DFT results

formula	symmetry	system	method	remark	result
hexagonal Pd6SnTe2	P-62m	-	PBEsol	-	formation energy -0.36 eV/atom
monoclinic CaZnAs	C2/m	(010)-oriented surface, 8.4 Å film	r2SCAN+rVV10	-	ionization energy 3.40 eV
AgCu2AuSn2	Cmcm	(010) surface, 12.6 Å film	r²SCAN	doubtful	work function 4.41 eV
Hf2Zn3	Cmcm	(001) surface, 8.4 Å film	PBEsol	-	work function 4.38 eV
trigonal BaTaSbO6	P312	-	HSE06	-	elastic Debye temperature 339.0 K
NaAlSe2	I4/mcm	(100) surface, 3.8 Å film	HSE06	-	electron affinity 2.83 eV
W2Mo4NbCrC8	Cm	-	PBEsol	-	computed band gap 0.00 eV
NiCuAl2	Fm-3m	(110) surface, 4.1 Å film	PBEsol	-	work function 4.74 eV
tetragonal LaTa2Ru3	P4/mmm	(110)-oriented surface, 4.4 Å film	r²SCAN	-	mean distance to the nearest neighbour 2.614 Å; distance between the film's outermost nuclei 2.893 Å; shortest distance between two atoms 2.451 Å
trigonal BeCdSSe	P3m1	(11-20)-oriented surface, 13.3 Å film	PBEsol+D3(BJ)	-	ionization energy 5.20 eV
orthorhombic Ni5Si	Pmmn	(010)-oriented surface, 10.9 Å film	MS-PBEl	-	work function 4.21 eV
GaAlNAs	P2221	(110) surface, 7.1 Å film	PET-OMAD-S (machine-learned potential)	-	surface energy 0.39 J/m2
monoclinic Pb8S3Se3Te2	Pm	neutral V_{Se} center (site 1 of 3), 32-atom cell, from the pure elements	r2SCAN+rVV10	-	formation energy 2.58 eV
rhombohedral Ba2ZnAl	R3m	(11-20)-oriented surface, 4.5 Å film	BEEF-vdW	-	work function 2.67 eV
tetragonal Hf4TiZn5	P4/mmm	(101)-oriented surface, 12.6 Å film	r²SCAN	-	surface energy 2.17 J/m2
rhombohedral Ba2SrIn3Sn3H3	R3	-	r2SCAN0	doubtful: it includes the strain energy of another functional's geometry	energy of mixing from BaInSnH and SrInSnH in the P3m1 structure 0.418 meV/atom